Formula & Space group & System & Functional & Remark & Surface energy γ [J/m^2] \\
\hline
LuSi$_2$(010) surface & Cmcm, orthorhombic & - & r²SCAN & - & 1.27 \\
wurtzite MgTe(10-10) surface & - & - & r2SCAN+rVV10 & - & 0.43 \\
Cs$_2$IrOCl$_5$(100) surface & I4mm, tetragonal & - & r²SCAN & - & 0.13 \\
Hg$_2$InBi$_5$(31-1) surface & Cm, monoclinic & - & r2SCAN+rVV10 & perhaps lowered by a distortion & 0.44 \\
Ca4Rh3 & I-43d & (110) surface & r²SCAN & perhaps lowered by a distortion & 0.31 \\
AgZnGaSe$_3$(112) surface & Cm, monoclinic & - & r²SCAN & - & 0.37 \\
La2WO6 & Pmn21 & (010) surface & r²SCAN & - & 0.65 \\
Cu$_3$Nb$_2$O$_8$(01-1) surface & P-1, triclinic & - & r²SCAN & - & 0.77 \\